Calculated properties

HgGaCl4 (P-1) by HSE06+D3 => computed energy gap 3.95 eV
Co4AgCu (Amm2) by EAM (force field) => lowest ω_opt(Γ) (< 0 if imaginary) 116.8 cm-1
Ni2Se3S (C2/m), C2/m order with 29% unlike pairs by DFT (LDA) (remark: doubtful: it includes the strain energy of another functional's geometry) => energy difference ΔE with respect to the C2/m arrangement having 42% dissimilar-atom pairs -1.512 meV atom⁻¹
AgAlSTe (I212121) by DFT (LDA) (remark: doubtful: it includes the strain energy of another functional's geometry) => E_f -0.52 eV/atom